DFT results

r2SCAN gives a 2D sheet of Sc₂SnSe₂Te₂ (remark: doubtful) an EA of 5.06 eV.
PBEsol gives Cu₂GeTe₃ (space group Imm2) (+2% (100) biaxial strain) an average volume per atom of 26.8 Å³/atom.
PET-MAD-S 1.6+D3(BJ) (machine-learned potential) predicts that Y2TaNbO8 (space group C222) (+1.2% uniaxial strain along [001]) has a ΔE vs. the undeformed cell of 0.594 meV/atom and a uniaxial stress (+ tensile, − compressive) of 1.157 GPa.
MACE-MPA-0 (machine-learned potential) gives CuHgO2 (space group P3m1) (remark: without LO-TO splitting) a top zone-centre optical mode of 470 cm-1.
HSE03 gives TiSn₂Pb₃O₉ (space group Pm) ((001) plane strained biaxially by +1.6%, remaining dimensions unchanged) a calculated smallest direct gap of 2.742 eV.
HSE06@PBE gives a 2D sheet of SnGeS₂Se₂ (uniaxial strain of -2% parallel to the shortest primitive vector) an EA of 5.27 eV.
PBEsol gives Cr₃Ge₂ (space group P-6m2) a density of states within about 0.2 eV of the Fermi energy of 0.694 states/eV per atom, a G_Hill of 72.02 GPa, a Hill-averaged Young's modulus of 192.4 GPa, an elastic modulus C11 of 304.2 GPa, an elastic modulus C12 of 174.2 GPa and an elastic modulus C13 of 107.7 GPa.
PBEsol predicts that CoTiF6 (space group Fm-3m) (-4.5% biaxial strain in the (001) plane) (remark: not the ground state) has an average volume per atom of 13.3 Å³/atom.